DFT results

When BaF2O7Si2Y2 [No. 2] is calculated with hybrid DFT (HSE06), the calculated bandgap energy is 6.93 eV.